DFT results

Hg6S5Se in P3m1 by SevenNet-0 (machine-learned potential) → lowest optical phonon at the zone centre (negative if imaginary) 14.99 cm⁻¹
SnGeBiSb3Te8 in Pm by PET-OMat-S (machine-learned potential) → volume 32 Å³/atom
Au2Na4SbAs in Amm2, cell parameters taken from Na4Ag2SbAs by GGA-PBE → mean distance to the nearest neighbour 2.844 Å, mean distance from the Au site to its 4 nearest neighbours 2.756 Å
Sn2YKO6 in Amm2 by GLLB-SC → calculated band gap 3.6 eV
VIrO3 in R3c by PBE+rVV10L (remark: not the ground state; doubtful: the gap is so narrow that the bands may be inverted) → mean electron effective mass 2.16 m_e
GaInS3 in R3c, ε_biax = -1.5% in the (0001) plane by SevenNet-l3i5+D3(BJ) (machine-learned potential) (remark: without LO-TO splitting) → highest zone-center phonon frequency 353 cm-1
Pb2HfZrO6 in P4/mmm by GGA-PBEsol (remark: doubtful) → mean electron effective mass 0.26 m_e
rocksalt SnC by r2SCAN+D3(BJ) → density of states within about 0.2 eV of the Fermi level 0.377 states/eV per atom, mean Fermi velocity 6.426 10⁵ m/s
NbTaC2 in P-6m2 by GGA-PBEsol → density of states within about 0.2 eV of the Fermi level 0.441 states/eV per atom, mean Fermi velocity 6.032 10⁵ m/s, Drude plasma energy (mean over directions) 6.362 eV, Drude plasma energy (in the basal plane) 5.577 eV, Drude plasma energy (along c) 7.695 eV, resistivity times mean free path, ρλ (mean over directions) 8.514 10⁻¹⁶ Ω m²
Pt3MgN3F3 in Pm, (001) biaxial strain, ε_∥ = -3%, ε_⊥ = 0 by DFT-LDA → density of states within about 0.2 eV of the Fermi level 0.302 states/eV per atom, energy relative to the unstrained cell 31.99 meV/atom, mean in-plane stress, positive in tension -12.65 GPa
AuCuSn2 in Pmma by WC → density of states within about 0.2 eV of the Fermi level 0.365 states/eV per atom
Ti2CO2 in I-4m2 by PBE+D3(BJ) → calculated band gap 0.9 eV
γ-MoC, P = 12 GPa by RPBE → volume 10 Å³/atom
ZnCdTe2 in P3m1, ε_biax = -2.4% in the (0001) plane by bond-order (force field) → lowest optical phonon at the zone centre (negative if imaginary) 61.04 cm⁻¹
GaAl2P3 in Cc, (001) biaxial strain, ε_∥ = +3%, ε_⊥ = 0 by rev-vdW-DF2 → calculated band gap 1.6 eV
B4Ge in R-3m by r²SCAN → density of states within about 0.4 eV of the Fermi level 0.045 states/eV per atom
CaCu5-type Cu5La by vdW-DF2 → density of states within about 0.2 eV of the Fermi level 0.702 states/eV per atom
YPrO2F2 in R3m by SevenNet-0 (machine-learned potential) → volume 15 Å³/atom
BaTi2SnO6 in P4/mmm by MACE-MPA-0+D3(BJ) (machine-learned potential) → formation energy -2.9 eV/atom
Cd2Hg2S3Se in P3m1 by GGA-PBEsol → shear modulus (Hill average) 15.78 GPa, Young's modulus (Hill average) 43.42 GPa, elastic constant C11 80.57 GPa, elastic constant C12 50.32 GPa, elastic constant C13 42.80 GPa, elastic constant C33 90.10 GPa
WCu2S2Se2, freestanding sheet by GGA-PBE → lattice constant a 7.692 Å, lattice constant b 7.978 Å, mean distance to the nearest neighbour 2.303 Å, height between the outermost atoms 2.718 Å, shortest distance from Se to its first shell of neighbours 2.381 Å, longest distance from Se to its first shell of neighbours 2.461 Å
Ti3Mo5CN7 in Cm by PET-OMAD-S (machine-learned potential) → lowest optical phonon at the zone centre (negative if imaginary) -109.1 cm⁻¹
InNaSe2 in R-3m, under uniaxial strain of +2.4% in the [1-100] direction by GGA-PBEsol (remark: without LO-TO splitting) → highest zone-center phonon frequency 198 cm-1
Ti2SrBaO6 in P4/mmm, cell parameters taken from BaSrHf2O6 by MS2 (remark: doubtful) → mean electron effective mass 0.70 m_e